Ca3LaIr in P4/mmm by r²SCAN -> hyperbolic window width ΔE 0.00 eV, chroma in the L*a*b* color space 7, lightness index L* 78, redness (a*) 2, b* value 7, minimum plasma energy over polarizations 2.91 eV
lanthanum molybdenum oxide La<sub>2</sub>MoO<sub>6</sub> in I4<sub>1</sub>/acd, No. 142 by r²SCANh -> ion-clamped dielectric constant 4.01, minimum optical phonon frequency at q = 0 51 cm-1, highest zone-centre vibrational frequency including the LO shift 937 cm-1